Calculations on the O-doped (10-11)[1-210] symmetric tilt grain boundary in hcp Ru (interstitial segregant, 2.53 atoms/nm² of boundary) with PBEsol + Landauer transport (remark: the same calculation in r2SCAN missed its lab check on pure metals' clean boundaries; may not be converged) yield a specific resistance added to the clean boundary's of 0.234 fΩ m², a specific resistance of 0.518 fΩ m², a mean electron reflection probability of 45.6 % and a Landauer conductance per area of 0.8803 ×10¹⁵ S/m².
With r2SCAN + Landauer transport, we obtain for a symmetric Σ5 [001] tilt grain boundary on the (310) plane of CsCl-type NiAl containing Ta in place of Ni (solute coverage 1.29 atoms/nm²) (remark: this method missed its lab check on pure metals' clean boundaries; may not be converged) a specific resistance added to the clean boundary's of 0.401 fΩ m², a specific resistance of 0.976 fΩ m², a mean electron reflection probability of 49.4 % and a Landauer conductance per area of 0.5063 ×10¹⁵ S/m².
With LAK + Landauer transport, we obtain for S at the Σ5 (210)[001] symmetric tilt grain boundary in fcc Ir (substituting for Ir, 6.05 solute atoms per nm²) (remark: the same calculation in r2SCAN missed its lab check on pure metals' clean boundaries; may not be converged) a specific resistance added to the clean boundary's of 0.48 fΩ m², a specific resistance of 0.964 fΩ m², a mean electron reflection probability of 66.1 % and a Landauer conductance per area of 0.6853 ×10¹⁵ S/m².
With LAK + Landauer transport, we obtain for Al at the Σ5 [001] symmetric tilt grain boundary with (310) boundary plane in fcc Rh (substitutional at Rh site, 1.09 solute atoms/nm²) (remark: the same calculation in r2SCAN missed its lab check on pure metals' clean boundaries; may not be converged) a specific resistance added to the clean boundary's of 0.029 fΩ m², a specific resistance of 0.531 fΩ m², a mean electron reflection probability of 55.8 % and a Landauer conductance per area of 1.052 ×10¹⁵ S/m².
Calculations on N solute at the bcc Mo Σ13 (431)[-111] STGB (interstitial segregant, 3.95 atoms/nm² of boundary) with LAK + Landauer transport (remark: the same calculation in r2SCAN missed its lab check on pure metals' clean boundaries; may not be converged) yield a specific resistance added to the clean boundary's of 0.145 fΩ m², a specific resistance of 1.01 fΩ m², a mean electron reflection probability of 53.4 % and a Landauer conductance per area of 0.5297 ×10¹⁵ S/m².
Calculations on Co at the Σ7 (111) twist grain boundary in fcc Cu (substitutional at Cu site, 2.58 solute atoms/nm²) with r2SCAN + Landauer transport (remark: this method missed its lab check on pure metals' clean boundaries; the solute hardly binds there; the solute's site lies off the boundary plane; the solute changed the boundary's structure; the functionals differ widely on the added resistance; what a magnetic solute adds depends strongly on the functional; may not be converged) yield a specific resistance added to the clean boundary's of 0.052 fΩ m², a specific resistance of 0.156 fΩ m², a mean electron reflection probability of 14.8 % and a Landauer conductance per area of 0.9507 ×10¹⁵ S/m².
Calculations on substitutional P on Ru sites at the Σ3 (111)[1-10] STGB in CsCl-structured RuAl (solute coverage 1.62 atoms/nm²) with PBEsol + Landauer transport (remark: the same calculation in r2SCAN missed its lab check on pure metals' clean boundaries; may not be converged) yield a specific resistance added to the clean boundary's of 0.37 fΩ m², a specific resistance of 1.86 fΩ m², a mean electron reflection probability of 72.0 % and a Landauer conductance per area of 0.3864 ×10¹⁵ S/m².
Calculations on interstitial H at the Σ3 (112)[1-10] symmetric tilt grain boundary in L12 Al3Sc (1.22 solute atoms per nm²) with r2SCAN + Landauer transport (remark: this method missed its lab check on pure metals' clean boundaries; may not be converged) yield a specific resistance added to the clean boundary's of 0.010 fΩ m², a specific resistance of 1.78 fΩ m², a mean electron reflection probability of 50.1 % and a Landauer conductance per area of 0.2807 ×10¹⁵ S/m².